Calculated properties

compound & space group & case & method & remark & result \\
\hline
fluorine substituting for oxygen in amorphous indium gallium oxide with In:Ga = 1:1 & - & on a fourfold-coordinated O site with Ga (1.98, 2.04 Å) and In (2.16, 2.54 Å) neighbors in the defect-free host & hybrid DFT (HSE06) & a learned potential made the glass; not checked against measurements; one site in one model & Fermi level, counted upwards from the conduction band minimum, at which the ion takes two electrons and parts into a neutral O vacancy and a distant ion (charge +1) 0.88 eV \\
H/Ge(110) at a coverage of one H on every top-layer Ge atom & - & etch step (*Ge)(*GeH)2GeH + F2(g) → (*Ge)(*GeH)2GeF + HF(g) (F2 replacing H), 1.36 nm² surface cell & r2SCAN+rVV10 & its k-points omit Γ, so the gap may be too wide & E$_{HOMO}$ (slab, before reaction, vs. vacuum) -4.97 eV; lowest unoccupied level of the slab relative to the vacuum level before reaction -2.84 eV; highest occupied orbital energy ε$_{HOMO}$ of the slab relative to E$_{vac}$ (post-step, any volatile product removed) -5.18 eV; lowest unoccupied eigenvalue of the reacted slab, referenced to the vacuum level, with no gas-phase products present -3.05 eV \\
amorphous In-Ga oxide (In:Ga = 2:1) & - & In atom (with a share of the trapped electrons; neighbours O at 2.16, 2.18, 2.18 and 2.21 Å; nearest metal In at 2.83 Å; 2.98 Å from the defect) at interstitial H (charge -1; as a hydroxyl; nearest metals In at 2.8 Å, In at 2.9 Å, Ga at 2.9 Å, In at 3.0 Å and In at 3.1 Å) & DFT (r2SCAN) & not checked against measurements; a learned potential made the glass; metals trap two of the electrons, and in HSE06 such forms are almost never as stable as charge +1; includes a lasting rearrangement of the glass; without the cell's charged background, about 0.2 eV higher per unit of positive charge; with the core hole its sign may differ & In 1s binding energy shift in the initial-state approximation, relative to the In mean in the pristine film 0.39 eV; In 1s binding energy shift in the initial-state approximation, relative to the same atom without the defect 0.35 eV \\
amorphous Si3N4 with 4.3 NH2 and 4.3 NH per nm² & - & etch step (*N)SiF3 + HF(g) → *NH + SiF4(g) (HF breaking the last Si-N back bond, with a neighbouring group of the surface as the proton's relay; once the site has reacted with 2 HF), at the Si that starts bonded to F at 1.58, F at 1.58, F at 1.58 and N at 1.67 Å, whose 1.67 Å bond breaks, 1.16 nm² cell & HSE06-D3(BJ)//r2SCAN+rVV10 & one patch of a glass that a learned potential made; one site of one small amorphous model; the surface is metastable, as it has a lower form & theoretical E$_g$ of the thin slab before reaction, surface states included 4.66 eV; E$_{HOMO}$ (slab, before reaction, vs. vacuum) -5.77 eV; lowest unoccupied level of the slab relative to the vacuum level before reaction -1.10 eV \\
elementary step Zn(hfac)* → Zn* + hfac* on the Cu(111) surface & - & hfac: hexafluoroacetylacetonate & rev-vdW-DF2 & this method missed its lab check; only an estimate, as no saddle converged & forward activation barrier from the adsorbed reactant 1.13 eV \\
H/Si(110) (1 ML, on-top sites) & - & ordered monolayer of the alkyne C6H10 (Si-H* + R-C≡CH → Si-CH=CHR*, R = butyl), coverage 3.19 molecules nm⁻², 2 per surface cell & BEEF-vdW on rev-vdW-DF2 geometries & not checked against measurements & energy change per molecule on reaction of the gas with the uncoated surface (negative if energy is released) -2.07 eV \\
gas-phase ligand exchange SnCl2 + SiH3N(CH3)2 → Sn(N(CH3)2)Cl + SiH3Cl & - & - & collision-limit rate theory on ωB97M-V//ωB97X-D3(BJ) & not checked against measurements; no saddle was found, and the real rate may be far lower & upper bound on log10(reaction probability per collision) at 100 °C (high-pressure limit) -5.5; upper bound on log10(reaction probability per collision) at 200 °C (high-pressure limit) -4.5; upper bound on log10(reaction probability per collision) at 300 °C (high-pressure limit) -3.9; upper bound on log10(reaction probability per collision) at 400 °C (high-pressure limit) -3.4 \\
amorphous In-Ga-Zn oxide (In:Ga:Zn = 5:1:6) & - & O atom (bonded to 2 In, 1 Ga and 1 Zn at 1.88 to 2.25 Å), defect-free, quenched sample 6 & LAK on r2SCAN geometries & such values missed their lab check; a learned potential made the glass; the sign means little, as η is near 1 & ¹⁷O quadrupole coupling C_Q (eQV_zz/h) 1.71 MHz \\
Ga dangling-bond site backed by three N and substituted with Mg, near the interface of SiO$_2$ on the polar orientations of GaN & - & d = 0.7 Å into GaN, interface 1: Ga-polar GaN(0001)/SiO$_2$ & hybrid DFT (HSE06) & one site in one model & total spin moment in charge state 0 0.00 Bohr magnetons; Mg–N bond length, the shortest bond of the Mg atom, in charge state 0 2.046 Å; intrinsic atomic orbital (IAO) partial charge of Mg in charge state 0 1.66 e \\
($\bar{1}$11) facet of monoclinic HfO$_2$ hydroxylated to 2.3 terminal and 2.3 bridging OH sites per nm² & - & band of the bend of OH bonded to two Hf (the higher in wavenumber of 2 such; one mode per cell) at the reacting site before the step O-H* + GaEt3 → O-GaEt2* + C2H6, cell area 1.3 nm² & r2SCAN+rVV10 & such values missed their lab check in r2SCAN+rVV10 & wave number (harmonic) 1088 1/cm; harmonic band position after H → D exchange 789 1/cm \\
galena (PbS) & Fm$\bar{3}$m & substitutional Cr on the Pb site (Cr$_{Pb}$) & DD-RSH-CAM & a further charge may be stable; this method missed its lab check & single stable charge state of the dopant 0.00 e \\
bare (110)-oriented RuO$_2$ surface & - & ordered monolayer of the amine C18H39N (R-NH2 → RNH2*, R = octadecyl), coverage 2.55 molecules nm⁻², 1 per surface cell & rev-vdW-DF2 & this kind of calculation missed its lab check; r2SCAN+rVV10's magnetism here may be an artefact; without spin, though the layer may be magnetic & monolayer height, measured from the uncoated surface's highest atom to the molecules' highest atom with H omitted 10.9 Å \\
H$_2$S/zb-ZnS(110) (one molecule per top-layer Zn, 1/3 dissociated into SH and H) & - & band of the rock of SH2 bonded to Zn (mixed with the wag of SH2 bonded to Zn; the higher in wavenumber of 2 such; one mode per cell) at the reacting site before the step S-H* + HfCl4 → S-HfCl3* + HCl, cell area 1.2 nm² & DFT-PBEsol & not checked against measurements & IR intensity per cell with the field normal to the surface 0.1 km/mol \\
adsorbate-free Mo(110) & - & C atom (bonded to H and 2 C, and to Mo of the surface; one of 2 alike) of intact adsorbed MgCp2, coverage 0.89 × 10¹⁴ cm⁻² & PBEsol ΔSCF on r2SCAN+rVV10 geometries & not checked against measurements; partly dissociated, with a bond stretched by over 18% & core-level C 1s binding-energy shift (relative to C bonded to H, 2 C and Mg in gaseous MgCp2, after adding the adsorbate-free surface's work function) -1.15 eV \\
aqueous cleavage of the Al-O bond of Al(OH)2(H2O)-OSi(OH)3 (a cluster model of a silicate of Al) by water (helped by NH3) & - & microsolvated by 3 additional H2O, c(etchant) = 1 mol/L, bond hydrolysis & ωB97M-V/C-PCM//B3LYP-D4 & this method missed its lab check; includes the metal's uptake of water; the metal may hold too few waters; forms with a further bridge, which can be much lower, were left out & TS ΔG relative to infinitely separated reactants, Al-O cleavage and H transfer, 25 °C 25.0 kJ mol⁻¹ \\
cleavage of SiH$_3$Cl* into SiH$_3$* + Cl* on a CoSi$_2$(111) slab terminated by Si and pre-covered by 1.3 diisopropylacetamidinate per nm² & - & 1.49 nm² cell, iPr-amd: N,N'-diisopropylacetamidinate & r2SCAN+rVV10//rev-vdW-DF2 & not checked against measurements & Δ$_r$E for separately adsorbed species -0.93 eV \\
Ti interstitial in a-HfSiO$_4$ & - & q = +3 e, averaged over the simulation cells & r2SCAN+rVV10 on r2SCAN geometries & not checked against measurements; a learned potential made the glass & barrier for 10 Å migration out of its deepest site 2.38 eV \\
bond-breaking step IrF$_6$* → IrF$_5$* + fluorine adatom on iridium (211) with a preadsorbed NH density of 7.3 nm⁻² & - & surface cell area 1.09 nm² & RPBE//rev-vdW-DF2 & the layer rearranges into a higher form than its reference, and a lower one may exist & apparent activation energy relative to the gas-phase reactant -0.59 eV \\
a-SiO$_2$ (4.1 OH/nm²) & - & band of the antisymmetric C-H stretch of CH3 bonded to N (the 2nd highest in wavenumber of 3 such; 2 modes per cell) at the reacting site before the step O-H* + (O)2Hf(NEtMe)2* → (O)3Hf(NEtMe)* + HNEtMe (earlier: Hf(NEtMe)4 binds at O-H and loses NEtMe as HNEtMe, then the grafted group loses NEtMe as HNEtMe to another O-H), cell area 1.5 nm² & DFT-PBEsol & not checked against measurements; one small patch, and a learned potential made the glass & IR intensity per cell with the field normal to the surface 15 km/mol \\
wz-AlN containing Mg and Hf at overall cation-site fractions of 25% and 25%, with the dopants arranged in unbroken columns along [0001] & - & fully relaxed Al$_{24}$Mg$_{12}$Hf$_{12}$N$_{48}$ supercell & DFT (LDA) & not checked against measurements & a-axis lattice parameter 3.308 Å; cell length c 4.882 Å \\
hydroxylated bixbyite In2O3(111), with 3.4 bridging OH per nm² & - & Ti atom (in C9H21O3Ti; bonded to 3 O, and to O of the surface) of the adsorbed product of the step O-H* + Ti(OiPr)4 → O-Ti(OiPr)3* + iPrOH, coverage 0.56 per nm² & PBEsol ΔSCF on r2SCAN+rVV10 geometries & not checked against measurements; the product may have lower forms; less sure for a transition metal in a compound & core-level Ti 2p3/2 binding-energy shift (relative to Ti bonded to 4 O in gaseous Ti(OiPr)4) -0.88 eV \\
Ru(cymene) adsorbed on Ru(10-15) precovered with 8.9 O per nm² & - & 1.69 nm² cell, cymene: p-cymene & optB88-vdW//rev-vdW-DF2 & the same calculation in rev-vdW-DF2 missed its lab check on clean surfaces; the layer has a lower arrangement that the search missed; the search may have missed a lower arrangement of the layer & ΔE$_f$ (vs. Ru(s), CH$_4$(g), H$_2$(g)) 5.93 eV \\
Ti5Si3 & P63/mcm & Br trapped at a vacancy of Si & r2SCAN+rVV10 on rescaled r2SCAN geometries & not checked against measurements & log₁₀(N$_{vac}$/N$_{host}$) for a trapped Br fraction of 0.5 at T = 100 °C -29.1; log₁₀(N$_{vac}$/N$_{host}$) for a trapped Br fraction of 0.5 at T = 400 °C -16.7; log₁₀(N$_{vac}$/N$_{host}$) for a trapped Br fraction of 0.5 at T = 800 °C -10.9 \\
phosphosilicate glass with one P to eight Si (modelled as Si32P4O74) & - & reaction Si-O + H2S → Si-SH + H-O of one molecule with one Si-O bond, at one 1.62 Å bond picked as typical, with the attacked Si bonded to 4 O, and the leaving O to 2 Si at an angle of 141° to the bond & r2SCAN on r2SCAN+rVV10 geometries & the same calculation in r2SCAN+rVV10 missed its lab check on reaction energies; the glass is a bond-switching model; other bonds change too & overall reaction energy from the free gas molecule and guest-free glass to the product (negative if downhill) 1.92 eV \\